First-principles data

1. Cu (space group Fm-3m), H-H pair (interstitial H), 108-site supercell: r2SCAN meta-GGA (remark: not checked against measurements) binding energy (most stable structure identified, positive for attraction and negative for repulsion) 0.007 eV